DFT results

Calculations on CaMgMn2O4 (Pc) with r²SCAN, with HSE06's ε∞ yield an ε(0) of 7.6. With r²SCANh, we obtain for hexagonal copper tantalum oxide (CuTa3O8) (P-62m, No. 189) a magnetization M of 0.00 Bohr magnetons per atom.